Computed values

amorphous InGaZnO₄ with 6.9 OH groups/nm², surface Ga atom (bonded to 5 O; 4.4 Å below the adsorbate-free surface's top heavy atom) beside reacted GaCl3 (split into Cl2Ga (on O) and Cl (on Zn)), coverage 0.86 per nm² by r2SCAN+rVV10 (remark: one small patch, and a learned potential made the glass; the surface is metastable, as it has a lower form; other products may be lower) → minimum Ga–O bond length 1.86 Å, longest Ga–O bond length 2.02 Å